DFT results

According to r²SCAN, orthorhombic LaSeS in #62 has a rigidity modulus of 41 GPa and a Young's modulus of elasticity of 103 GPa.

According to r²SCAN+D4, rhombohedral Hf₄Ta₂C₅ in #166 has a rigidity modulus of 190 GPa and a Young's modulus of elasticity of 457 GPa.

According to r²SCAN+rVV10, SnGeSe2 in R3m has a rigidity modulus of 22 GPa and a Young's modulus of elasticity of 55 GPa.

According to r²SCAN, CsSc2TaO6 in R-3 has a rigidity modulus of 29 GPa and a Young's modulus of elasticity of 76 GPa.

At the r²SCAN+rVV10 level, Ca3PbSe4 in I4/mmm shows a rigidity modulus of 34 GPa and a Young's modulus of elasticity of 84 GPa.

At the r²SCAN level, tetragonal CoNi₃Si₈ in #139 shows a rigidity modulus of 89 GPa and a Young's modulus of elasticity of 228 GPa.

According to PBEsol, orthorhombic Li₂PdO₂ in #71 has a rigidity modulus of 47 GPa and a Young's modulus of elasticity of 121 GPa.

According to r²SCAN+U, AlTiBO5 in P21/c has a rigidity modulus of 119 GPa and a Young's modulus of elasticity of 298 GPa.

According to r²SCAN+rVV10, triclinic Tl₂ReTcS₄ in #1 has a rigidity modulus of 16 GPa and a Young's modulus of elasticity of 42 GPa.

At the r²SCAN+U level, AlWO4 in Cmmm shows a rigidity modulus of 153 GPa and a Young's modulus of elasticity of 382 GPa.

At the r²SCAN+rVV10 level, orthorhombic Sr₁₄Ge₁₁N₆ in #59 shows a rigidity modulus of 35 GPa and a Young's modulus of elasticity of 86 GPa.

At the PBEsol level, Lu4As3Se in Cmmm shows a rigidity modulus of 61 GPa and a Young's modulus of elasticity of 149 GPa.

At the r²SCAN level, tetragonal LaPdSi₃ in #107 shows a rigidity modulus of 58 GPa and a Young's modulus of elasticity of 149 GPa.

According to r²SCAN, VRu3C in Pm-3m has a rigidity modulus of 165 GPa and a Young's modulus of elasticity of 413 GPa.

According to r²SCAN, ZrNb3O8 in P-4m2 has a rigidity modulus of 76 GPa and a Young's modulus of elasticity of 201 GPa.

At the r²SCAN+U level, Na2NiSnO4 in C2/m shows a rigidity modulus of 72 GPa and a Young's modulus of elasticity of 179 GPa.

According to r²SCAN, rhombohedral Nb₇O₁₂F₉ in #148 has a rigidity modulus of 64 GPa and a Young's modulus of elasticity of 164 GPa.

At the PBEsol level, cubic TiTaRu₂ in #225 shows a rigidity modulus of 82 GPa and a Young's modulus of elasticity of 222 GPa.

According to r²SCAN, Li4NbO4 in I4/m has a rigidity modulus of 42 GPa and a Young's modulus of elasticity of 107 GPa.

According to r²SCAN, tetragonal Zr₂N in #136 has a rigidity modulus of 77 GPa and a Young's modulus of elasticity of 202 GPa.

According to r²SCAN, CsF3 in R-3m has a rigidity modulus of 9 GPa and a Young's modulus of elasticity of 24 GPa.

At the PBEsol level, cubic Ra₈Hg₄Sn₃Bi in #221 shows a rigidity modulus of 14 GPa and a Young's modulus of elasticity of 36 GPa.

According to r²SCAN, monoclinic HgZn₂PdO₄ in #10 has a rigidity modulus of 14 GPa and a Young's modulus of elasticity of 37 GPa.

According to r²SCAN+rVV10, P2S3 in P21/c has a rigidity modulus of 11 GPa and a Young's modulus of elasticity of 28 GPa.